Computed values

## hexagonal Ba3YIr2O9 (space group P6_3/mmc)
r²SCAN results
magnetization M: 0.06 μB per atom

## Mn4SiO4(TeO3)Br2 (space group P21/m)
r2SCAN+U+rVV10 results
magnetization M: 0.00 μB per atom

## orthorhombic RuBr2F (space group Immm)
r2SCAN+rVV10 results
magnetization M: 0.25 μB per atom

## orthorhombic RuAs (space group Pnma)
r²SCAN results
magnetization M: 0.00 μB per atom

## YbMn4Al8 (space group I4/mmm)
r²SCAN results
magnetization M: 0.00 μB per atom

## triclinic CuZrF6 (space group P-1)
r²SCAN results
magnetization M: 0.00 μB per atom

## cubic LaTiO3
r2SCAN+U results
magnetization M: 0.19 μB per atom
experimental value: LaTiO3 (phase not stated): saturation moment per atom 0.0014 μB (polycrystal, 4.2 K, weak ferromagnet, approximate value)

## cubic KPu3Br8 (space group Pm-3m)
r2SCAN+rVV10 results
magnetization M: 1.42 μB per atom

## triclinic TiV7O12 (space group P1)
r²SCAN results
magnetization M: 0.00 μB per atom

## monoclinic C7H11MnN2O4P (space group P2_1)
r2SCAN+rVV10 results
magnetization M: 0.00 μB per atom

## monoclinic NaGa2UBr8 (space group P2/m)
r2SCAN+rVV10 results
magnetization M: 0.00 μB per atom

## MgV4O10 (space group P-1)
r2SCAN+U results
magnetization M: 0.13 μB per atom

## monoclinic MgV6O15 (space group Cm)
r²SCAN results
magnetization M: 0.09 μB per atom

## In6IrO12 (space group R-3)
r²SCAN results
magnetization M: 0.00 μB per atom

## tetragonal MnCoAl2 (space group P4/mmm)
r²SCAN results
magnetization M: 0.64 μB per atom

## double perovskite Ca2MnWO6
r2SCAN+U results
magnetization M: 0.00 μB per atom